Task: estimate the HSE06-D3(BJ)//r2SCAN+rVV10 result for the reaction In-O-H* + Zr(NMe2)4 → In-O-Zr(NMe2)3* + HNMe2 (next cycle's ligand exchange; following O-H* + InMe3 → O-InMe2* + CH4 and then O-InMe2* + H2O → O-InMe(OH)* + CH4 and then O-InMe(OH)* + H2O → O-In(OH)2* + CH4; the grafted In is bonded to one O and one OH of the surface) on (101) face of α-cristobalite (SiO2) bearing 4.9 single silanols (≡Si–OH) per square nanometre (slab area 1.63 nm² per cell) (remark: not checked against measurements; the starting surface has a lower form).
Answer: pre-reaction adsorption energy (negative = energetically favorable) -2.20 eV, ΔE_rxn (separated reactants → separated products) -1.50 eV, ΔE_rxn (separated reactants → separated products, best site found) -1.82 eV, net energy change for adsorption plus surface reaction, starting from separated reactants and excluding product desorption -2.88 eV and ΔE for desorption of the volatile product 1.38 eV